{"compound": "cubic Cu (copper)", "space_group": "#225", "system": "Mn_Cu + C_i defect complex, 108-site supercell, pair separation 1.86 Å, 4 common host neighbors, C coordinated by 5 Cu", "method": "PBEsol on rescaled r²SCAN geometries", "remark": "not checked against measurements", "Eb (positive if bound) [eV]": 0.713}
{"compound": "one sodium atom on free-standing graphene with a single carbon vacancy whose 3 rim atoms are replaced by nitrogen", "method": "HSE06+rVV10 on r²SCAN+rVV10 geometries", "remark": "the same calculation in r2SCAN+rVV10 missed its lab check", "adsorption energy at the most stable site, relative to the isolated atom (positive = bound) [eV]": 3.38, "energy at the penetration transition state, referenced to the free atom [eV]": 1.22, "most favorable site energy, adatom on the perfect sheet as reference [eV]": -2.58, "transition-state energy for passing through the sheet, relative to an adatom on the pristine sheet [eV]": 2.01}
{"compound": "single Ga atom on freestanding pristine monolayer 1H-MoS₂", "method": "rev-vdW-DF2 on r²SCAN+rVV10 geometries", "remark": "the same calculation in r2SCAN+rVV10 missed its lab check", "adsorption energy at the most stable site, relative to the isolated atom (positive = bound) [eV]": 1.31, "energy at the penetration transition state, referenced to the free atom [eV]": 3.93}
{"compound": "single Pd atom on unsupported 1H-phase TaS₂ monolayer with one substitutional O at an upper-face S site", "method": "r²SCAN+rVV10 on rev-vdW-DF2 geometries", "remark": "this method missed its lab check; noisy, as this method makes the sheet falsely magnetic", "adsorption energy at the most stable site, relative to the isolated atom (positive = bound) [eV]": 3.25, "energy at the penetration transition state, referenced to the free atom [eV]": -0.36, "most favorable site energy, adatom on the perfect sheet as reference [eV]": -0.11, "transition-state energy for passing through the sheet, relative to an adatom on the pristine sheet [eV]": 2.78}